DFT results

Formula & System & Functional & Remark & Result \\
\hline
bond cleavage in (CH3)3CNH2* to yield CH3C(CH2)(CH3)NH2* and H* on Rh(111) with an acetylacetonate adlayer of 1.9 ligands nm⁻² & 1.57 nm² cell, acac: acetylacetonate & r²SCAN+rVV10//rev-vdW-DF2 & the same calculation in rev-vdW-DF2 missed its lab check on clean surfaces' barriers; any barrier to entering the layer is left out; the slab's lower magnetic state isn't used & Ea,app (from the gas-phase reactant) -0.97 eV \\
H2O* dissociating to OH* + H* on Ru(10-15) at 2.4 Me-amd/nm² & 1.69 nm² cell, Me-amd: N,N'-dimethylacetamidinate & r²SCAN+rVV10//rev-vdW-DF2 & the same calculation in rev-vdW-DF2 missed its lab check on clean surfaces' barriers; any barrier to entering the layer is left out & Ea,app (from the gas-phase reactant) -0.08 eV \\
the reaction NiCp2* → Ni(cyclo[CCHCHCHCH])(Cp)* + H* on Ni/Si-terminated NiSi(111) precovered with 7.8 Ni per nm² & 1.54 nm² cell & r²SCAN+rVV10//rev-vdW-DF2 & the same calculation in rev-vdW-DF2 missed its lab check on clean surfaces' barriers; the barrier may be far too high, as the path may not begin at the reactant's lowest pose & Ea,app (from the gas-phase reactant) -1.98 eV \\
dissociation of adsorbed Al(CH3)2Cl into adsorbed Al(CH3)Cl and CH3 on the Al/Sc-terminated Al3Sc(111) surface bearing 5.2 I atoms per nm² & periodic surface cell of 1.16 square nanometres & RPBE//rev-vdW-DF2 & the layer rearranges into a higher form than its reference, and a lower one may exist; any barrier to entering the layer is left out & Ea,app (from the gas-phase reactant) 1.45 eV \\
the reaction CH3CH2I* → C2H5* + I* on Mo(110) precovered with 2.3 (Cp) per nm² & 1.75 nm² cell & RPBE//rev-vdW-DF2 & any barrier to entering the layer is left out & Ea,app (from the gas-phase reactant) 0.23 eV \\
reaction Ti(N(CH3)2)4* → Ti(N(CH3)2)3* + N(CH3)2* on Si-terminated C54-TiSi2(111) precovered with 5.5 I per nm² & periodic surface cell of 1.82 square nanometres & optB88-vdW//rev-vdW-DF2 & the same calculation in rev-vdW-DF2 missed its lab check on clean surfaces' barriers; the barrier may be too high, as the path starts above the reactants' lowest state; the layer rearranges into a higher form than its reference, and a lower one may exist; any barrier to entering the layer is left out & Ea,app (from the gas-phase reactant) -0.65 eV \\
(CH3)2NNH2* dissociating to CH3N(CH2)NH2* + H* on Ir(111) at 2.5 Me-amd/nm² & 1.61 nm² cell, Me-amd: N,N'-dimethylacetamidinate & RPBE//rev-vdW-DF2 & any barrier to entering the layer is left out & Ea,app (from the gas-phase reactant) 1.65 eV \\
AlH(CH3)2* dissociation to Al(CH3)2* and H* on the Al/Ir-terminated IrAl(110) surface at a preadsorbed Cl coverage of 7.8 nm⁻² & periodic surface cell of 1.02 square nanometres & rev-vdW-DF2 & this method missed its lab check on clean surfaces' barriers; the saddle has no imaginary mode on a rigid slab; the layer rearranges into a higher form than its reference, and a lower one may exist; any barrier to entering the layer is left out; the saddle is mainly another motion than the bond's breaking & Ea,app (from the gas-phase reactant) -1.65 eV \\
the reaction SiCl4* → SiCl3* + Cl* on Ru/Si-terminated CsCl-type RuSi(110) precovered with 16.5 Ru per nm² & 0.97 nm² cell & RPBE//rev-vdW-DF2 & the program warned about an electronic state; the saddle is mainly another motion than the bond's breaking; DFT didn't follow the whole path; further bonds break past the saddle & Ea,app (from the gas-phase reactant) 0.57 eV \\
the reaction SiH3CH3* → CH3* + SiH3* on Si-terminated tetragonal MoSi2(112) precovered with 6.5 CH3 per nm² & 1.24 nm² cell & RPBE//rev-vdW-DF2 & the layer has a lower arrangement that the search missed; the barrier may be far too high, as the path may not begin at the reactant's lowest pose; the surface itself rearranges; counts from the reactant's rearranged layer; the top may be too high, as its layer is in a higher form than the reactant's; may include a further rebuilding of the surface & Ea,app (from the gas-phase reactant) 4.13 eV; ΔEa,app (covered − clean), with gas-phase reference states 2.51 eV \\
Si2Cl6* → 2 SiCl3* reaction on the mixed cobalt/silicon-terminated CoSi(100) carrying 2.6 CH2CHCH2 nm⁻² & periodic surface cell of 1.17 square nanometres & RPBE//rev-vdW-DF2 & - & Ea,app (from the gas-phase reactant) 2.57 eV; ΔEa,app (covered − clean), with gas-phase reference states 1.96 eV \\
reaction SiH3CH3* → SiH2CH3* + H* on Si-terminated PtSi(011) (axes b < a < c) precovered with 4.4 PF3 per nm² & periodic surface cell of 1.58 square nanometres & optB88-vdW//rev-vdW-DF2 & the same calculation in rev-vdW-DF2 missed its lab check on clean surfaces' barriers; the layer has a lower arrangement that the search missed; counts from the reactant's rearranged layer; the search may have missed a lower arrangement of the layer; any barrier to entering the layer is left out & Ea,app (from the gas-phase reactant) 0.23 eV \\
reaction Ru(chd)(CO)3* → Ru(chd)(CO)2* + CO* on Al-terminated RuAl(100) precovered with 22.3 Ru per nm² & 1.61 nm² cell, chd: 1,3-cyclohexadiene & RPBE//rev-vdW-DF2 & the barrier may be too high, as the path starts above the reactants' lowest state; the search may have missed a lower arrangement of the layer & Ea,app (from the gas-phase reactant) -2.21 eV \\
reaction H2* → 2 H* on Si-terminated Mo3Si(110) precovered with 17.7 H per nm² & periodic surface cell of 1.35 square nanometres & optB88-vdW//rev-vdW-DF2 & the same calculation in rev-vdW-DF2 missed its lab check on clean surfaces' barriers; the layer rearranges into a higher form than its reference, and a lower one may exist; the search may have missed a lower arrangement of the layer & Ea,app (from the gas-phase reactant) 0.52 eV; ΔEa,app (covered − clean), with gas-phase reference states 0.59 eV \\
AlI3* dissociation to AlI2* and I* on the Al/Rh-terminated RhAl(110) surface at a preadsorbed Cl coverage of 5.9 nm⁻² & periodic surface cell of 1.01 square nanometres & r²SCAN+rVV10//rev-vdW-DF2 & the same calculation in rev-vdW-DF2 missed its lab check on clean surfaces' barriers; the saddle has no imaginary mode on a rigid slab & Ea,app (from the gas-phase reactant) -1.73 eV \\
O2* → 2 O* on the Si-terminated (112) surface of tetragonal WSi2 with 12.9 preadsorbed O atoms per nm² & periodic surface cell of 1.24 square nanometres & r²SCAN+rVV10//rev-vdW-DF2 & the same calculation in rev-vdW-DF2 missed its lab check on clean surfaces' barriers; the surface itself rearranges; the layer rearranges into a higher form than its reference, and a lower one may exist; may include a further rebuilding of the surface; any barrier to entering the layer is left out & Ea,app (from the gas-phase reactant) -2.29 eV \\
reaction Co(Me-amd)2* → Co(CH3NC(CH2)NCH3)(Me-amd)* + H* on Si-terminated CoSi2(111) precovered with 6.1 I per nm² & 1.49 nm² cell, Me-amd: N,N'-dimethylacetamidinate & rev-vdW-DF2 & this method missed its lab check on clean surfaces' barriers; the surface itself rearranges; the search may have missed a lower arrangement of the layer & Ea,app (from the gas-phase reactant) 0.89 eV \\
reaction Ni(acac)2* → Ni(CH3C(O)CC(CH3)O)(acac)* + H* on Al/Ni-terminated NiAl(110) precovered with 1.8 CH3CH(CH2)CH3 per nm² & 1.64 nm² cell, acac: acetylacetonate & optB88-vdW//rev-vdW-DF2 & the same calculation in rev-vdW-DF2 missed its lab check on clean surfaces' barriers; any barrier to entering the layer is left out & Ea,app (from the gas-phase reactant) -0.31 eV \\
the reaction TiCpCl3* → Ti(cyclo[CCHCHCHCH])Cl3* + H* on Al-terminated Al3Ti(110) precovered with 17.1 H per nm² & 1.4 nm² cell & rev-vdW-DF2 & this method missed its lab check on clean surfaces' barriers; the surface itself rearranges; the layer rearranges into a higher form than its reference, and a lower one may exist; the search may have missed a lower arrangement of the layer; any barrier to entering the layer is left out & Ea,app (from the gas-phase reactant) 0.11 eV \\
the reaction SiH3Cl* → SiH3* + Cl* on Ni-terminated δ-Ni2Si(100) (axes b < a < c) precovered with 2.9 CH2CHCH2 per nm² & 1.05 nm² cell & RPBE//rev-vdW-DF2 & the barrier may be too high, as the path starts above the reactants' lowest state; the layer rearranges into a higher form than its reference, and a lower one may exist; the barrier may be too low, as DFT didn't follow the whole path & Ea,app (from the gas-phase reactant) 1.04 eV; ΔEa,app (covered − clean), with gas-phase reference states 1.45 eV \\
AlCl3* → AlCl2* + Cl* step on Al-terminated Al3Ta(110) at a CH3O precoverage of 8.6 nm⁻² & periodic surface cell of 1.4 square nanometres & optB88-vdW//rev-vdW-DF2 & the same calculation in rev-vdW-DF2 missed its lab check on clean surfaces' barriers; the saddle has no imaginary mode on a rigid slab; the surface itself rearranges; counts from the reactant's rearranged layer; the top may be too high, as its layer is in a higher form than the reactant's & Ea,app (from the gas-phase reactant) 1.03 eV \\